DFT results

formula; space group; case; theory; remark; result
YIn(PO₄)₂; I4̄m2; negative charge carriers (e⁻); HSE06 + SOC; -; "Seebeck coefficient at 300 K (doping 1e+18 per cm³) -412 μV/K; Seebeck coefficient at 300 K (doping 1e+19 per cm³) -221 μV/K; Seebeck coefficient at 300 K (doping 1e+20 per cm³) -74 μV/K"
rubidium tetrafluoroaluminate; P4/mmm; positive charge carriers (holes); r2SCAN + SOC; The holes are so heavy that they may hop rather than move in bands, which the calculation assumes; "Seebeck coefficient at 300 K (doping 1e+18 per cm³) 801 μV/K; Seebeck coefficient at 300 K (doping 1e+19 per cm³) 602 μV/K; Seebeck coefficient at 300 K (doping 1e+20 per cm³) 405 μV/K; Seebeck coefficient at 300 K (doping 1e+21 per cm³) 214 μV/K"